Simulation summary

Within LDA, Zr2AuAs4 (space group P-4m2) is found to have an atomic volume of 18.7 Å³/atom.

Within GAM, In5SnSb3Te (space group P1) (uniaxially strained by -3.6% along [010]) is found to have an atomic volume of 38.9 Å³/atom.